| compound | symmetry | case | theory | remark | result |
|---|---|---|---|---|---|
| PbSnS2 | No. 166 | S_Sn^{0}, 32-atom supercell, referenced to the pure elements | WC | doubtful: it includes the strain energy of another functional's geometry | formation enthalpy 2.81 eV |
| Cd4SSeTe2 | No. 47 | - | DFT-PBEsol | - | average DOS within approximately ±0.4 eV of the Fermi level 0.333 states/eV per atom |
| Nb8Mn | I4/mmm | (100) surface, 19.3 Å film | hybrid DFT (HSE06) | - | calculated energy band gap 0.00 eV |
| TaNb3Sn8 | P422 | - | PET-OMat-S (machine-learned potential) | - | isotropic aggregate V_S 2.431 km s⁻¹; elastic Debye temperature θ_D 283.3 K |